DFT results

[HSE06 with independent particles] AlFeCa2O5 in Ima2, wavelength: 589: optical absorption coefficient at 589 nm (HSE06 bands) = 0 per μm, ε_∞ (HSE06-IPA) = 3.46, Abbe number ν_d calculated with HSE06 bands = 26.1